Simulation summary

According to rev-vdW-DF2, an adlayer of CH3O on Al/Ru-terminated RuAl(110) (1.01 nm² cell) (remark: the surface itself rearranges; at best metastable in rev-vdW-DF2; may be far too high, as forms that rebuild the surface were set aside) has a work function (12.8 per nm²) of 3.52 eV and a mean Bader charge per adsorbate (12.8 per nm²) of -0.68 e.
According to RPBE//r2SCAN+rVV10, Rh(111) + 8.0 S/nm² (adsorbed on the bare surface) (cell area 0.75 nm²) (remark: r2SCAN+rVV10 missed its lab check on level shifts; r2SCAN+rVV10's magnetism here may be an artefact) has a work function of 4.75 eV and a change in work function from the unmodified surface of -0.24 eV.